Simulation summary

According to PET-OMAD-S (machine-learned potential), Ta2W2Nb (I4mm) has a K0 of 208 GPa.
At the PBEsol level, K2Al2Se3Te (C2) shows a K0 of 25 GPa.